Simulation summary

formula & symmetry & case & functional & adsorption energy of F by RPBE [eV] \\
\hline
C5 O1 Zr6 & No. 12 & slab: large & RPBE & -1.477 \\
Y3AlO6 & Cmc21 & (110) surface & RPBE & 0.44 \\
F1 La2 N1 (10-14) surface & No. 166 & slab: large & RPBE & -2.76 \\
Ga1 Ge1 Ti6 (0001) surface & No. 187 & slab: large & RPBE & -2.668 \\
In2 Ru1 (100) surface & No. 123 & slab: large & RPBE & -0.406 \\
Ti5Sn3O & P63/mcm & (11-22) surface, slab: large & RPBE & -2.068 \\